According to HSE06, TiRu5Al4 [No. 123] (remark: doubtful: it includes the strain energy of another functional's geometry) has a formation energy per atom of -0.90 eV atom⁻¹. At the r2SCAN level, Pb2Hg6Se4Te3S [Fmm2] shows a formation energy per atom of -0.24 eV atom⁻¹. At the SevenNet-0 (machine-learned potential) level, ordered Sc0.2In0.4Ga0.4N [No. 71] shows a formation energy per atom of -0.28 eV atom⁻¹. At the r2SCAN level, Ag4Sb [C2/m] shows a formation energy per atom of 0.05 eV atom⁻¹. According to r2SCAN, Pb2SnZnTe4 [No. 12] (remark: doubtful: it includes the strain energy of another functional's geometry) has a formation energy per atom of -0.34 eV atom⁻¹. According to WC, Y2CoTiO6 [No. 148] (remark: doubtful: it includes the strain energy of another functional's geometry) has a formation energy per atom of -2.98 eV atom⁻¹. At the RPA@r2SCAN level, Nb4N3 [No. 166] shows a formation energy per atom of -0.94 eV atom⁻¹. At the r2SCAN level, In2HfCl6 [No. 164] (remark: doubtful: it includes the strain energy of another functional's geometry) shows a formation energy per atom of -1.65 eV atom⁻¹. At the LDA level, C5H9F4Hg2NO2 [No. 1] (remark: doubtful: it includes the strain energy of another functional's geometry) shows a formation energy per atom of -0.77 eV atom⁻¹. At the WC level, CsCl-type LaIn shows a formation energy per atom of -0.54 eV atom⁻¹. At the r2SCAN level, SrZnIn3 [No. 107] shows a formation energy per atom of -0.42 eV atom⁻¹. At the PET-OMat-S (machine-learned potential) level, Nb5CrMn4 [No. 123] shows a formation energy per atom of -0.10 eV atom⁻¹. At the rSCAN level, Mg4PbP2As2 [No. 123] shows a formation energy per atom of -0.35 eV atom⁻¹. At the HSE06+D3(BJ) level, Ca2CrO3I [No. 129] (remark: doubtful: it includes the strain energy of another functional's geometry) shows a formation energy per atom of -2.64 eV atom⁻¹. According to optB88-vdW, Ti3Pd3Ge2Si [Imm2] (remark: doubtful: it includes the strain energy of another functional's geometry) has a formation energy per atom of -0.61 eV atom⁻¹. At the SevenNet-0 (machine-learned potential) level, In2SnS [P1] shows a formation energy per atom of -0.22 eV atom⁻¹. According to SevenNet-l3i5 (machine-learned potential), Fe2Pd9Bi [No. 139] (I4/mmm ordered phase, 67% dissimilar pairs) (remark: not the ground state) has a formation energy per atom of -0.11 eV atom⁻¹. According to vdW-DF2, ordered Mg1.5Cd0.5SnSe3 [No. 99] (remark: doubtful: it includes the strain energy of another functional's geometry) has a formation energy per atom of -0.64 eV atom⁻¹. At the r2SCAN+rVV10 level, C10H2F4O2S [No. 2] (remark: doubtful: it includes the strain energy of another functional's geometry) shows a formation energy per atom of -0.47 eV atom⁻¹. According to r2SCAN, ordered Mg0.8Hg0.2S [No. 166] has a formation energy per atom of -1.32 eV atom⁻¹. At the r2SCAN level, AgInSb [No. 160] shows a formation energy per atom of 0.15 eV atom⁻¹. According to TPSS, CdAl2SiO6 [No. 146] (remark: doubtful: it includes the strain energy of another functional's geometry) has a formation energy per atom of -2.47 eV atom⁻¹. At the r2SCAN level, PbGe2SeTe2 [No. 139] shows a formation energy per atom of -0.19 eV atom⁻¹. According to r2SCAN, KAu2AsO4 [No. 23] has a formation energy per atom of -0.93 eV atom⁻¹. At the PET-OMat-S (machine-learned potential) level, Ta3Nb4Rh6 [R-3m] shows a formation energy per atom of -0.42 eV atom⁻¹. According to SCAN, AuZn2Ga [No. 123] has a formation energy per atom of -0.14 eV atom⁻¹. At the HSE06 level, LaSnSbO6 [No. 162] shows a formation energy per atom of -2.21 eV atom⁻¹. At the HSE06 level, LaGa2Si2 [P-3m1] (remark: doubtful: it includes the strain energy of another functional's geometry) shows a formation energy per atom of -0.40 eV atom⁻¹. According to RPA@r2SCAN, Li3VO4 [I-42m] has a formation energy per atom of -2.46 eV atom⁻¹. At the r2SCAN level, Co4Ni3 [No. 8] (remark: doubtful: it includes the strain energy of another functional's geometry) shows a formation energy per atom of -0.01 eV atom⁻¹. According to WC, Ti4InAs3 [P63/mmc] (remark: doubtful: it includes the strain energy of another functional's geometry) has a formation energy per atom of -0.71 eV atom⁻¹. At the PBEsol level, Cd3SbCl3 [No. 6] shows a formation energy per atom of -0.65 eV atom⁻¹.